Computed values

Within DFT-r2SCAN, triclinic Li4Nb3TeO12 (P1) is found to have an energy of formation of -2.4 eV/atom.

Within DFT-r2SCAN, tetragonal LaCoSi3 (I4mm) is found to have an energy of formation of -0.6 eV/atom.

Within DFT-r2SCAN, Ti2TlC (P63/mmc) is found to have an energy of formation of -0.7 eV/atom.

Zr6MoZn5 (Cmmm) was studied in DFT-r2SCAN, where its energy of formation equals -0.3 eV/atom.

Within r2SCAN+rVV10, hexagonal Ba2Mg2CuP3 (P63/mmc) is found to have an energy of formation of -1.0 eV/atom.

Within r2SCAN0, orthorhombic CaRh2O4 (Pnma) is found to have an energy of formation of -1.8 eV/atom.

Within r2SCAN+D4, TiSBr (Pmmn) is found to have an energy of formation of -1.6 eV/atom.

Within r2SCAN+rVV10, Ga3AlSe4 (P63mc) is found to have an energy of formation of -0.7 eV/atom.

Within DFT-r2SCAN, trigonal CaMg2N2 (P-3m1) is found to have an energy of formation of -1.0 eV/atom.

Within r2SCANh, monoclinic GeV3O9 (C2/c) is found to have an energy of formation of -2.3 eV/atom.

PuIn (P4/mmm) was studied in DFT-r2SCAN, where its energy of formation equals -0.4 eV/atom.

tetragonal CaY3Ag4 (P4/mmm) was studied in r2SCAN+rVV10, where its energy of formation equals -0.3 eV/atom.

monoclinic Sc5As2Se4 (C2/m) was studied in r2SCAN+rVV10, where its energy of formation equals -1.8 eV/atom.

tetragonal AcPd2Ge2 (I4/mmm) was studied in DFT-PBEsol, where its energy of formation equals -0.9 eV/atom.

Y3AlO6 (R-3) was studied in DFT-HSE06, where its energy of formation equals -3.5 eV/atom.

rhombohedral La2CoGaO6 (R-3) was studied in DFT-r2SCAN, where its energy of formation equals -2.8 eV/atom.